rVV10 gives SbPSSe2 (Cm) (remark: doubtful: the cell and its end members may not have kept one structure) an excess enthalpy over a mechanical mixture of C2/m P$_{2}$SSe$_{2}$ and C2/m Sb$_{2}$SSe$_{2}$ of 38.26 meV per atom.